Q: What does DFT (r2SCAN) give for NaCaIrH6 in F-43m, No. 216?
A: The maximum phonon frequency is 2093 cm⁻¹, the ⟨ω_ph⟩ is 819 cm⁻¹, the first-moment Debye temperature is 1571 K, the largest phonon band gap is 783 cm⁻¹, the vibrational energy at 0 K is 152.3 meV per atom and the gravimetric heat capacity at constant volume (298 K) is 0.417 J g⁻¹ K⁻¹.

Task: estimate the r²SCAN+rVV10 result for YCu2ScTe4 in P2/m, No. 10.
Answer: maximum phonon frequency 237 cm⁻¹, highest long-wavelength LO phonon frequency ω_LO 237 cm⁻¹, ⟨ω_ph⟩ 121 cm⁻¹, first-moment Debye temperature 233 K, largest phonon band gap 0 cm⁻¹ and vibrational energy at 0 K 22.6 meV per atom

Task: estimate the DFT (r2SCAN) result for Sc3NiC4 in Immm, No. 71.
Answer: maximum phonon frequency 1039 cm⁻¹, ⟨ω_ph⟩ 409 cm⁻¹, first-moment Debye temperature 784 K, largest phonon band gap 286 cm⁻¹, vibrational energy at 0 K 76.0 meV per atom and gravimetric heat capacity at constant volume (298 K) 0.601 J g⁻¹ K⁻¹

Task: estimate the r²SCAN+rVV10 result for Bi2Ge3S6 in R3m, No. 160 (remark: may be too low, without LO-TO splitting).
Answer: maximum phonon frequency 305 cm⁻¹

Task: estimate the DFT (r2SCAN) result for Pa6NpN12 in R-3.
Answer: maximum phonon frequency 712 cm⁻¹, ⟨ω_ph⟩ 326 cm⁻¹, first-moment Debye temperature 626 K, largest phonon band gap 45 cm⁻¹, vibrational energy at 0 K 60.7 meV per atom and gravimetric heat capacity at constant volume (298 K) 0.210 J g⁻¹ K⁻¹

Q: What does DFT (r2SCAN) give for LiNi2P2 in I4/mmm, No. 139?
A: The maximum phonon frequency is 486 cm⁻¹, the ⟨ω_ph⟩ is 249 cm⁻¹, the first-moment Debye temperature is 477 K, the largest phonon band gap is 101 cm⁻¹, the vibrational energy at 0 K is 46.2 meV per atom and the gravimetric heat capacity at constant volume (298 K) is 0.587 J g⁻¹ K⁻¹.

Q: What does r²SCAN+rVV10 give for Ba2ScGaSe5 in Cmc21, No. 36?
A: The maximum phonon frequency is 292 cm⁻¹, the ⟨ω_ph⟩ is 134 cm⁻¹, the first-moment Debye temperature is 257 K, the largest phonon band gap is 0 cm⁻¹, the vibrational energy at 0 K is 24.9 meV per atom and the gravimetric heat capacity at constant volume (298 K) is 0.275 J g⁻¹ K⁻¹.

Task: estimate the DFT (r2SCAN) result for RbIn3Cr2O8(OH)6 in R-3m.
Answer: maximum phonon frequency 3641 cm⁻¹, highest long-wavelength LO phonon frequency ω_LO 3638 cm⁻¹, ⟨ω_ph⟩ 667 cm⁻¹, first-moment Debye temperature 1279 K, largest phonon band gap 2561 cm⁻¹ and vibrational energy at 0 K 124.0 meV per atom

Q: What does r²SCAN+rVV10 give for Ca6Te5 in C2/m, No. 12?
A: The maximum phonon frequency is 223 cm⁻¹, the ⟨ω_ph⟩ is 125 cm⁻¹, the first-moment Debye temperature is 240 K, the largest phonon band gap is 0 cm⁻¹, the vibrational energy at 0 K is 23.2 meV per atom and the gravimetric heat capacity at constant volume (298 K) is 0.302 J g⁻¹ K⁻¹.

Task: estimate the DFT (r2SCAN) result for RuPSe in P21/c.
Answer: maximum phonon frequency 413 cm⁻¹, highest long-wavelength LO phonon frequency ω_LO 411 cm⁻¹, ⟨ω_ph⟩ 253 cm⁻¹, first-moment Debye temperature 486 K, largest phonon band gap 13 cm⁻¹ and vibrational energy at 0 K 47.1 meV per atom

Task: estimate the DFT (r2SCAN) result for hexagonal Mn3Ge in P63/mmc.
Answer: maximum phonon frequency 272 cm⁻¹, ⟨ω_ph⟩ 174 cm⁻¹, first-moment Debye temperature 335 K, largest phonon band gap 0 cm⁻¹, vibrational energy at 0 K 32.4 meV per atom and gravimetric heat capacity at constant volume (298 K) 0.395 J g⁻¹ K⁻¹

Task: estimate the DFT (r2SCAN) result for CuSO4·H2O in P-1, No. 2.
Answer: maximum phonon frequency 3496 cm⁻¹, highest long-wavelength LO phonon frequency ω_LO 3496 cm⁻¹, ⟨ω_ph⟩ 754 cm⁻¹, first-moment Debye temperature 1446 K, largest phonon band gap 1651 cm⁻¹ and vibrational energy at 0 K 140.2 meV per atom